| Compound | Case | Functional | Remark | Result |
|---|---|---|---|---|
| C on O's site with added H near the interface of amorphous HfO2 on amorphous In3GaZn2O8 | 6.4 Å into the amorphous In3GaZn2O8 from interface 2 | HISS | one site in one model; the glass itself may hold the carrier; the passivant doesn't stay bonded at the defect; includes a wider rearrangement of the stack; the same calculation in HSE06 missed its lab check | transition level above valence band of amorphous In3GaZn2O8 (+7/+5) 2.96 eV |
| carbon on the oxygen site with added hydrogen near the interface of a-Al2O3 on a-In3GaZn2O8 | 2.3 Å into the amorphous In3GaZn2O8 from interface 1 | DFT (r2SCAN) | one site in one model; one charge is only metastable; the glass itself may hold the carrier; includes a wider rearrangement of the stack; its depth differs with its charge; the same calculation in HSE06 missed its lab check | transition level above valence band of amorphous In3GaZn2O8 (+1/0) 1.67 eV |